Computed values

Formula, Symmetry, Case, Theory, Remark, Result
FeIr2Pt, "I-4m2, tetragonal", "(100) surface plane, film 5.7 angstroms in thickness", PBEsol, -, WF 5.37 eV
Ca3Pd2As4, "C2/m, monoclinic", "(001) surface plane, film 16.1 angstroms in thickness", PBEsol, -, WF 4.17 eV
Ca3Mg4Y2, -, "(0001)-oriented slab, thickness: approx. 10 Å, indexing: ordered cell", r²SCAN, -, mean density of states in a window of roughly ±0.2 eV centred on E_F 0.995 states/eV per atom
Mg3RhPd2Ga3, "P-62m, hexagonal", "substitutional In impurity at the Mg site (In(Mg)), 1 of 9 replaced", r²SCAN, -, substitution energy E_sub 0.41 eV
CoTeI, "C2/m, monoclinic", "nanosheet, 3L", HSEsol, -, VBM depth below vacuum 5.29 eV
SnPb5S3Te2Se, Cm, -, WC, doubtful: it includes the strain energy of another functional's geometry, mixing enthalpy with respect to Cm SnPb5S3Te3 and Cm SnPb5S3Se3 -6.251 meV per atom
Ti3Cu3O, Fd-3m, -, optPBE-vdW, doubtful: it includes the strain energy of another functional's geometry, formation energy -0.89 eV/atom
Sc4PtAu3, "Pmmm, orthorhombic", "neutral antisite Au on the Sc sublattice (Au(Sc)) (next to 4 Au, 4 Pt and 6 Sc), 32-atom supercell", r²SCAN, -, mean density of states in a window of roughly ±0.4 eV centred on E_F 0.591 states/eV per atom
MgCd7Te8, Cm, "Cl substituting for Te (site 3 of 8), 1 in 24", r²SCAN, -, calculated E_gap (HOMO-LUMO) 0.000 eV
Ge3Si, P21/m, "(001) surface, 13.0 Å film, hydrogen-capped", HSE06, -, VBM depth below vacuum 4.66 eV
V2In, I4/mmm, "(100) surface, 7.9 Å film", HSE12s, -, mean density of states in a window of roughly ±0.2 eV centred on E_F 0.571 states/eV per atom
Ca2Zn4Al3Sn, "C222, orthorhombic", -, SG4, -, average volume per atom 19.5 Å³/atom